Calculated properties

According to PBEsol, Y segregant at the coincidence interface between Cu(111) and β-Si₃N₄(0001) (A = 0.50 nm² per solute, coincidence lattice of 9:1 surface meshes, azimuthal rotation 0°, Si₃N₄ strained by -0.3% and -0.3%) (remark: the same calculation in r2SCAN missed its lab check; an idealized interface, with no sites tried inside the Si3N4; the conductor would break within itself first; the fracture surfaces are metastable) has a Rice-Wang change in work of separation per solute atom, solute on the Cu fracture surface (negative if embrittling) of -0.48 eV.